Simulation summary

- amorphous WO3 surface bearing 4.1 OH groups per square nanometer, a model of the native oxide on W metal, reaction O-[C3H9Si]* + Hf(NMe2)4 → O-Hf(NMe2)3* + [C3H9Si]NMe2 (Hf(NMe2)4 = tetrakis(dimethylamido)hafnium) at a full inhibitor layer of (dimethylamino)trimethylsilane (bound by SiMe3(NMe2) + H* → SiC3H9* + C2H7N; 2.7 per nm²), less one molecule per cell,, supercell area 1.46 nm², p_gas = 10 Pa: transition-state theory on HSE06-D3(BJ)//r2SCAN+rVV10 (remark: not checked against measurements; from a constrained structure, not a true saddle; one patch of a glass that a learned potential made; the constraint may raise the top; with estimated vibrations) log10 of the surface reaction rate constant relative to the adsorbed state, k in s⁻¹, T = 250 °C -17.4
- CH2NC(CH3)NC* → CHNC(CH3)NC* + H* on Ni(111): harmonic transition-state theory on optB88-vdW//rev-vdW-DF2 (remark: the same calculation in rev-vdW-DF2 missed its lab check on barriers) 200 °C forward rate constant, log10(k/s⁻¹) 7.7, 300 °C forward rate constant, log10(k/s⁻¹) 8.7, 400 °C forward rate constant, log10(k/s⁻¹) 9.4, log10(k_rev/s⁻¹) at 300 °C, per site at unit coverages 7.4
- (101) face of α-cristobalite (SiO2) bearing 4.9 single silanol groups per square nanometre, ordered monolayer of the aminosilane C8H21NSi (O-H* + R-SiMe2(NMe2) → O-SiMe2R* + HNMe2, R = butyl), molecules packed at 2.45 per nm², 2 to a cell: rev-vdW-DF2 (remark: this kind of calculation missed its lab check) monolayer thickness (top atom of the uncoated surface to top atom of the molecules, excluding H) 4.7 angstrom
- gaseous RuOCl, name: chlorooxoruthenium: ωB97M-V without VV10//ωB97X-D3(BJ) (remark: a ground state's spin is unsure) net dipole moment 2.80 D
- InGaZnO4 (P2/m, No. 10), complex of an Al atom occupying a Zn lattice site and a missing Zn atom, Ga/Zn row ordering, q = -1: DFT-r2SCAN Bader partial charge q on one oxygen atom lying 3.4 Å from the defect center -1.22 e, mean Bader charge on 2 Zn atoms at 3.6 Å from the defect centre 1.33 e, mean Bader charge on 2 O atoms at 4.3 Å from the defect centre -1.31 e, mean Bader charge on 2 Ga atoms at 4.3 Å from the defect centre 1.92 e
- alpha-Al2O3 (R-3c), F on O's site next to N on O's site, in its lowest form at each charge: DFT-HSE06 (remark: the supercell may bias an open shell's anisotropy; not checked against measurements) strain derivative of the defect formation energy, dE_f/dε, for biaxial tension in the (001) plane, q = +1, E_F at the VBM -20 meV/%, minimum ∂E_form/∂ε over orientations, uniaxial tension along [100] with lateral relaxation, charge state +1, Fermi level at E_v -54 meV/%, max. dE_f/dε over orientations (uniaxial stress ∥ [100], tensile ε > 0, q = +1, E_F = E_VBM) 20 meV/%
- aqueous cleavage of the Si-O bond of SiF2-O in the ring SiF2O(SiH2O)2 (a cluster model of strained SiO2) by HF with H3O⁺, reactants plus 3 explicit H2O, preformed etchant complex conc. 1 M, associative mechanism: ωB97M-V/C-PCM//B3LYP-D4 (remark: this method missed its lab check; in ωB97M-V/SMD it lies below a neighboring minimum, so is no barrier from that side) G(TS2) − G(separated reactants) for H transfer at 25 °C 48.9 kJ/mol, Gibbs free energy change from the isolated reactants to transition state 3 (silicon–oxygen bond scission) at 25 °C 38.3 kJ/mol
- non-crystalline Si2N2O, reaction Si-O + HF → Si-F + H-O of one molecule with one Si-O bond, one typical bond, r = 1.64 Å, θ(Si–O–Si) = 122°, nearest neighbors of attacked Si: 1 O and 3 N, of leaving O: 2 Si: r2SCAN+rVV10 (remark: barely checked against measurements; a learned potential made the glass; other bonds change too; probably about 0.2 eV too low, to judge by coupled cluster on molecules; the highest of 2 saddles; the attacked bond doesn't fully break; a higher saddle may lie on the way) ΔE‡ (relative to the separated gas molecule and glass) 1.50 eV, reaction barrier measured from the molecule's most stable state beside the bond 1.57 eV
- Ir(111) + 11.8 F/nm² (adsorbed on the bare surface), removal of one surface atom as IrF(g), 0.76 nm² surface cell: r2SCAN+rVV10 (remark: not checked against measurements; an upper bound) removal energy at the easiest site found, with any ligands taken from the surface 7.64 eV
- 3R-MoS2 (R3m), Na on Mo's site, in the growth that favours it most, with chemical potentials relative to the elements of -1.89 eV for Na and -2.72 eV for Mo: r2SCAN+rVV10 with HSE06 band edges (remark: an unsure finite-size correction; not checked against measurements) ΔE_f(q = -3) with the Fermi energy at the VBM 7.25 eV
- clean (111) facet of Pt, tricarbonyl(cycloheptatriene)molybdenum adsorbed, supercell area 1.07 nm², p_gas = 10 Pa: transition-state theory on rev-vdW-DF2//r2SCAN+rVV10 (remark: this method missed its lab check on desorption; a lower, reacted state exists; crowded by its periodic images; its electronic state is in doubt; the adsorbed molecule has a nearly broken bond) base-10 logarithm of the equilibrium fractional coverage of the intact adsorbate at 250 °C, without reactions 0.0
- the gas-phase ion-pair formation e⁻ + SeCl(OiPr) → Se(OiPr)⁺ + Cl⁻ + e⁻: PBE0-D3(BJ)//ωB97X-D3(BJ) (remark: not checked against measurements) thermodynamic threshold energy at 0 K 7.48 eV
- AlN (P63mc), Ga on Al's site at the prismatic stacking fault on (11-20), with a shift of 1/2[1-101], charge 0: DFT-r2SCAN Q_Bader(Ga), site nearest the fault plane 1.63 e, d_min(Ga–X) at the site nearest the fault plane, X = any neighboring atom 1.903 angstrom, Bader charge on Ga in the bulk-like region far from the fault 1.66 e, nearest-neighbor distance of Ga far from the fault 1.939 angstrom, relaxation volume at a bulk-like site far from the fault plane 2.0 Å^3
- bare Cu(111), ordered monolayer of the sulfonic acid C6H6O3S (R-SO3H → RSO3* + ½ H2, R = phenyl), 3.64 molecules per nm², 1 per cell: BEEF-vdW on rev-vdW-DF2 geometries (remark: not checked against measurements) energy of reaction per attached molecule starting from the unfunctionalised substrate and the gas (negative if downhill) -0.81 eV, work function Φ of the uncoated substrate 4.98 eV
- uncovered (110) face of molybdenum, C atom (bonded to 3 H and C; one of 3 alike) of intact adsorbed NEt3, surface coverage 0.89 nm⁻²: r2SCAN+rVV10 C–H bond length 1.09 angstrom, bond length d(C-C) 1.52 angstrom, height above the topmost non-hydrogen atom of the adsorbate-free surface 4.3 angstrom
- polar Pca2₁ Hf0.5Zr0.5O2 containing Sc on 6.25% of cation sites together with compensating O-site vacancies on 1.56% of O sites, (111) growth plane, +3% biaxial strain, disorder represented by a single quasi-random Hf15Zr15Sc2O63 supercell: DFT-r2SCAN (remark: not checked against measurements) lattice parameter a 5.325 angstrom, b-axis length 5.113 angstrom, c-axis lattice parameter 5.135 angstrom
- dissociation of gas-phase CCl⁺ into C⁺ and Cl: ωB97M-V//ωB97X-D3(BJ) (remark: not checked against measurements) dissociation energy (T = 0 K) 6.70 eV
- transition state of the gas-phase reaction Hf(CH3)2Cp2 + Si(OH)(OSiH3)3 → Hf(OSi(OSiH3)3)(CH3)Cp2 + CH4, singlet path; second reactant: a molecular model of a lone silanol; surface modeled: silica: ωB97X-D3(BJ) d(H–C) of the forming bond 1.59 angstrom, Mayer bond order of the forming H-C bond 0.27
- reaction W(Cp)* + H* → W* + CpH* on W(110): harmonic transition-state theory on RPBE//rev-vdW-DF2 (remark: the saddle is only one stage's, and another may be higher; DFT didn't follow the whole path) log10 of the forward rate coefficient in s⁻¹ per surface site at 200 °C, for unit coverages of the reactants -11.9, log10 of the forward rate coefficient in s⁻¹ per surface site at 300 °C, for unit coverages of the reactants -7.8, log10 of the forward rate coefficient in s⁻¹ per surface site at 400 °C, for unit coverages of the reactants -4.9, log10(k_rev/s⁻¹) at 300 °C, per site at unit coverages 3.6
- Zn at the Ru(0001)/β-Si3N4(0001) coincidence interface, 1 solute per 1.58 nm², 25:3 surface unit cell match, twist angle 30°, Si3N4 strain 2.6% and 2.6%: RPBE (remark: the same calculation in r2SCAN missed its lab check; an idealized interface, with no sites tried inside the Si3N4; includes a transfer of charge that parted faces wouldn't have) Rice-Wang embrittlement energy per solute atom, signed negative for embrittlers and positive for cohesion enhancers, solute ending up on the Si3N4 fracture surface 0.29 eV
- clean (0001) facet of Ru, reaction [C2H3O2]* + Ru(dmpd)2 → dmpd* + [C2H3O2]Ru(dmpd)* (Ru(dmpd)2 = bis(2,4-dimethylpentadienyl)ruthenium) at a full inhibitor layer of acetic acid (bound by AcOH → C2H3O2* + ½ H2; 7.6 per nm²), supercell area 1.57 nm², p_gas = 10 Pa: transition-state theory on rev-vdW-DF2//r2SCAN+rVV10 (remark: not checked against measurements; a surface atom is drawn up, over an unknown barrier; from a constrained structure, not a true saddle; its electronic state is in doubt; with estimated vibrations) log10 of the surface reaction rate constant relative to the adsorbed state, k in s⁻¹, T = 250 °C -67.6
- cubic BP, Al atom occupying a B lattice site: DD-RSH-CAM stable dopant charge state q (the only one) 0.00 e
- H interstitial in 2:2:1 (In:Ga:Zn) amorphous In-Ga-Zn oxide, 168-atom model no. 2, E_F = E_CBM, chemical potential from ½H2: HSE06 (relaxed in HSE06) (remark: a learned potential made the glass; not checked against measurements) formation energy E^f[X^q] of the lowest-energy site, q = +1 -1.32 eV, formation energy E_f at the most favorable site for charge -1, with the -1 state restricted to the hydride 0.18 eV, minimum E_form over sites (q = -1, hydroxyl next to 2 trapped electrons) -0.10 eV
- surface reaction SiH2Cl2_ads → SiHCl2_ads + H_ads on NiSi(111), Ni/Si termination: rev-vdW-DF2 length of the breaking Si-H bond in the transition state 1.56 angstrom, imaginary frequency of the transition state (magnitude, rigid slab) 38 cm-1, transition-state net Bader charge of the adsorbate -0.05 e, ZPE(TS) − ZPE(reactant state) -0.02 eV